Formula	Symmetry	Case	Functional	Result
CuMgBaAs2	I-4m2	Ca atom occupying a Mg lattice site (Ca_Mg), 1/5 substitution	BEEF-vdW	density of electronic states g(E) within roughly 0.4 eV on either side of the Fermi level 0.488 states/eV per atom
Sc2MgB6	P6/mmm	-	HSE	density of electronic states g(E) within roughly 0.4 eV on either side of the Fermi level 0.146 states/eV per atom; polycrystalline shear modulus in the Voigt-Reuss-Hill approximation 191.4 GPa; isotropic Young's modulus in the Voigt–Reuss–Hill (VRH) scheme 427.4 GPa; elastic stiffness c11 517.7 GPa; elastic stiffness c12 55.77 GPa; elastic stiffness c13 34.42 GPa
Zr2HfAl4C6	R3m	In atom occupying an Al lattice site (In_Al) (site 2 of 4), 1/16 substitution	mBEEF	density of electronic states g(E) within roughly 0.4 eV on either side of the Fermi level 0.131 states/eV per atom
Pd3PtSr2Si4	C222	-	r²SCAN	density of electronic states g(E) within roughly 0.4 eV on either side of the Fermi level 0.448 states/eV per atom